According to r2SCAN+rVV10, BaGa2SiS6 (space group P1, no. 1) has a D_calc of 3.64 g cm⁻³, a signed distance to the hull of all other phases (positive above) of -29 meV/atom and an atomization energy per atom of 4.40 eV/atom. As measured, BaGa2SiS6 (trigonal, R3) has a density of 3.622 g/cm³ (calculated from lattice parameters, X-ray).
According to r²SCAN, InSCl (space group Pmmn, no. 59) has a D_calc of 4.02 g cm⁻³, a signed distance to the hull of all other phases (positive above) of 20 meV/atom and an atomization energy per atom of 3.25 eV/atom.
According to r2SCAN+rVV10, Tl2FeGaSe4 (space group P-4m2, no. 115) has a D_calc of 6.95 g cm⁻³, a signed distance to the hull of all other phases (positive above) of 46 meV/atom and an atomization energy per atom of 3.46 eV/atom.
According to r²SCAN, Rb2TlGe3F9 (space group P3m1, no. 156) has a D_calc of 4.32 g cm⁻³ and an atomization energy per atom of 3.96 eV/atom.
At the r2SCAN+rVV10 level, LuAgCd2Se4 (space group P3m1, no. 156) shows a D_calc of 6.38 g cm⁻³, a signed distance to the hull of all other phases (positive above) of 35 meV/atom and an atomization energy per atom of 3.65 eV/atom.
At the r2SCAN+rVV10 level, HgTl3Bi (space group R3m, no. 160) shows a D_calc of 11.61 g cm⁻³, a signed distance to the hull of all other phases (positive above) of 26 meV/atom, an atomization energy per atom of 2.08 eV/atom and a density of states at the Fermi level of 0.42 per eV per atom.
At the r²SCAN level, NiCN2 (space group P6_3/mmc, no. 194) shows a D_calc of 4.18 g cm⁻³, a signed distance to the hull of all other phases (positive above) of 48 meV/atom and an atomization energy per atom of 5.42 eV/atom.
According to r²SCAN, SrRhGeH (space group P4/nmm, no. 129) has a D_calc of 5.99 g cm⁻³, a signed distance to the hull of all other phases (positive above) of 4 meV/atom, an atomization energy per atom of 4.14 eV/atom and a density of states at the Fermi level of 0.19 per eV per atom.
According to r2SCAN+rVV10, ZrICl (space group P3m1, no. 156) has a D_calc of 5.39 g cm⁻³, a signed distance to the hull of all other phases (positive above) of 225 meV/atom, an atomization energy per atom of 4.23 eV/atom and a density of states at the Fermi level of 0.41 per eV per atom.
According to rev-vdW-DF2, Y2CBr2 (space group R-3m) has a D_calc of 4.92 g cm⁻³ and a signed distance to the hull of all other phases (positive above) of -40 meV/atom.
According to r²SCAN, BeUO4 (space group I4_1/amd, no. 141) has a D_calc of 7.89 g cm⁻³, a signed distance to the hull of all other phases (positive above) of 62 meV/atom and an atomization energy per atom of 6.53 eV/atom.
According to r²SCAN, SrPt5 (space group P6/mmm, no. 191) has a D_calc of 15.64 g cm⁻³ and a density of states at the Fermi level of 0.52 per eV per atom. Measurements on it find a density of 16.14 g/cm³ (Cu5Ca type).